Relaxed structures from a DFT study of the etch step *AlF + HF(g) → *AlF-F + H (on 1 O), where F is shared with Al and Al (HF splitting its H-F bond) on fluorinated α-Al2O3(1-102), with 8.2 terminal F and 8.2 bridging F per nm²

They can include metastable forms, forms that only their symmetry keeps from distorting, and reference structures, such as a clean host or a free molecule. Many lattices were held, and may come from another functional. Learned potentials proposed many of the starting structures, and made any amorphous part.

A slab (60 Al, 41 F, 1 H and 70 O atoms), relaxed in r2SCAN+rVV10 with the first 60 atoms held:
172
Lattice="10.7983 0 0 0.6738 11.2722 0 0 0 25" pbc="T T F"
F 8.85 0.266 6
F 0.411 1.904 6.001
F 4.666 2.52 6.001
F 7.025 4.159 6.001
F 0.482 4.775 6.001
F 2.84 6.413 6.001
F 7.095 7.029 6
F 9.453 8.667 6.001
F 2.911 9.284 6.001
F 5.269 10.922 6.001
F 1.98 0.335 7.452
F 6.678 0.714 7.452
F 8.594 2.59 7.452
F 2.493 2.968 7.452
F 4.409 4.844 7.452
F 9.107 5.222 7.452
F 11.023 7.099 7.452
F 4.922 7.477 7.452
F 6.838 9.353 7.452
F 0.738 9.731 7.452
Al 8.525 0.551 7.565
Al 0.829 1.789 7.566
Al 4.34 2.805 7.566
Al 7.442 4.043 7.566
Al 10.954 5.06 7.566
Al 3.258 6.297 7.566
Al 6.769 7.314 7.565
Al 9.871 8.552 7.565
Al 2.585 9.569 7.565
Al 5.686 10.806 7.566
O 10.213 0.896 8.395
O 4.372 1.134 8.395
O 6.029 3.15 8.395
O 10.986 3.389 8.395
O 1.844 5.405 8.395
O 6.802 5.643 8.395
O 8.458 7.659 8.395
O 2.617 7.898 8.395
O 4.273 9.914 8.395
O 9.231 10.152 8.395
Al 2.865 0.33 9.176
Al 6.187 1.45 9.176
Al 9.479 2.585 9.176
Al 2.002 3.704 9.176
Al 5.295 4.839 9.176
Al 8.616 5.959 9.176
Al 1.11 7.094 9.176
Al 4.431 8.213 9.176
Al 7.724 9.348 9.176
Al 11.045 10.468 9.176
O 8.004 1.367 9.489
O 1.796 1.802 9.488
O 3.819 3.622 9.489
O 8.411 4.057 9.489
O 10.433 5.876 9.489
O 4.226 6.311 9.489
O 6.248 8.13 9.489
O 10.84 8.565 9.489
O 2.063 10.385 9.489
O 6.655 10.82 9.489
O 5.902 4.407 10.85
O 7.918 6.241 10.847
O 3.745 8.491 10.846
O 4.154 11.175 10.849
O 5.487 1.726 10.851
O 10.098 2.154 10.855
O 1.302 3.976 10.864
O 1.728 6.661 10.852
O 8.335 8.921 10.855
O 10.349 10.741 10.85
Al 8.594 0.932 11.191
Al 1.111 2.059 11.192
Al 4.394 3.192 11.198
Al 7.719 4.303 11.199
Al 11.013 5.44 11.194
Al 3.546 6.557 11.194
Al 6.839 7.694 11.192
Al 10.152 8.808 11.188
Al 2.655 9.937 11.185
Al 5.976 11.065 11.19
O 7.1 0.09 11.917
O 1.233 0.352 11.911
O 2.9 2.354 11.936
O 7.846 2.59 11.912
O 9.527 4.583 11.866
O 3.645 4.845 11.893
O 5.352 6.86 11.91
O 10.274 7.105 11.878
O 1.161 9.117 11.902
O 6.099 9.364 11.923
Al 3.038 0.629 12.606
Al 6.348 1.77 12.616
Al 9.644 2.919 12.641
Al 5.479 5.15 12.63
Al 8.783 6.259 12.609
Al 1.293 7.398 12.611
Al 4.611 8.52 12.637
Al 7.897 9.645 12.64
Al 11.214 10.777 12.617
Al 2.149 4.048 12.651
O 4.848 0.531 12.961
O 9.457 0.966 12.958
O 0.66 2.815 13.032
O 5.255 3.207 12.974
O 7.283 5.03 12.96
O 1.074 5.49 13.013
O 3.11 7.314 12.963
O 7.723 7.744 13.003
O 9.714 9.561 12.984
O 3.517 9.978 12.965
O 9.384 5.792 14.219
O 2.375 0.86 14.314
O 6.919 1.328 14.334
O 8.952 3.13 14.35
O 4.688 5.367 14.253
O 0.588 7.698 14.257
O 5.204 8.106 14.346
O 1.013 10.377 14.338
O 2.702 3.598 14.401
O 7.238 9.936 14.359
Al 5.434 0.134 14.629
Al 8.733 1.244 14.59
Al 1.316 2.265 14.642
Al 3.746 6.868 14.632
Al 10.357 9.112 14.642
Al 2.838 10.239 14.641
Al 4.624 3.543 14.657
Al 7.937 4.771 14.728
Al 11.078 5.928 14.689
Al 7.064 7.881 14.713
O 7.026 6.247 15.349
O 10.584 1.58 15.412
O 4.721 1.801 15.435
O 2.248 6.119 15.423
O 4.644 10.584 15.429
O 9.603 10.858 15.409
O 6.359 3.825 15.474
O 2.993 8.569 15.453
O 8.906 8.399 15.593
O 0.442 4.233 15.655
Al 8.121 10.014 16.046
Al 2.388 4.457 16.11
Al 9.728 3.083 16.207
Al 4.695 8.881 16.217
Al 11.309 11.175 16.197
Al 3.326 0.891 16.28
Al 6.398 2.172 16.252
F 2.135 2.317 16.347
F 6.538 8.742 16.345
F 6.349 0.108 16.402
F 8.252 1.91 16.371
F 4.107 4.214 16.395
F 8.673 4.48 16.382
Al 5.891 5.439 16.429
F 10.848 6.669 16.406
F 4.646 6.843 16.374
Al 1.651 7.644 16.413
F 11.322 9.165 16.355
F 2.348 11.027 16.378
H 0.478 4.409 16.672
Al 9.182 7.92 17.481
F 10.363 3.05 17.727
F 1.793 4.637 17.651
F 8.511 9.593 17.696
F 10.2 0.118 17.76
F 8.017 6.814 17.773
F 4.466 9.234 17.795
F 3.738 0.829 17.852
F 6.157 2.35 17.852
F 2.328 7.502 17.885
F 5.95 5.177 18.028
F 10.487 8.023 18.462
